DFT results

Compound & Symmetry & Functional & Result \\
\hline
GaAu3Cu2 & #65 & r2SCAN & minimum Cu–Au interatomic distance 2.65 Å; minimum Au–Ga interatomic distance 2.66 Å \\
Ti2ScBa3O8 & #164 & r2SCAN+U & zz component of the Sc electric-field-gradient tensor in its principal axis system -1.27 ×10²¹ V/m²; electric field gradient asymmetry η at the scandium nucleus 0.00; Sc NQCC (absolute value) 6.78 MHz; highest ν_NQR(Sc) 1.45 MHz; zz component of the Ti electric-field-gradient tensor in its principal axis system -4.32 ×10²¹ V/m²; electric field gradient asymmetry η at the titanium nucleus 0.00 \\
GaCa2Si & #11 & r2SCAN & E_form -0.6 eV atom⁻¹ \\
Pd4TiZr2As4 & #6 & r2SCAN & mean Bader effective charge QB of Zr 1.71 e; mean Bader effective charge QB of Ti 1.45 e; mean Bader effective charge QB of Pd -0.44 e; mean Bader effective charge QB of As -0.77 e \\
C2H8N8O6Sr & #15 & r2SCAN+rVV10 & Pugh's ductility index (B/G) 3.47; longitudinal elastic wave velocity (vl) 4.79 km/s; speed of sound (transverse waves) 2.18 km/s; mean sound speed 2.46 km/s; Debye temperature TD 342 K; lower limit of lattice thermal conductivity 1.1 W m⁻¹ K⁻¹ \\
Zr2SeS2 & #15 & r2SCAN & imaginary dielectric function ε2 (interband only) at 3 eV 5.6; imaginary dielectric function ε2 (interband only) at 5 eV 7.1 \\
InAg3La4 & #166 & r2SCAN & zz component of the In electric-field-gradient tensor in its principal axis system -3.49 ×10²¹ V/m²; electric field gradient asymmetry η at the indium nucleus 0.00; In NQCC (absolute value) 65.2 MHz; highest ν_NQR(In) 10.9 MHz \\
La2CuSi & Amm2 & r2SCAN & 450 nm reflectance 49 %; 550 nm reflectance 54 %; 633 nm reflectance 51 %; 650 nm reflectance 50 % \\